First-principles data

According to DFT-r2SCAN, CaMgRhH₅ in P4/nmm has an optical dielectric constant calculated with r2SCAN of 6.70.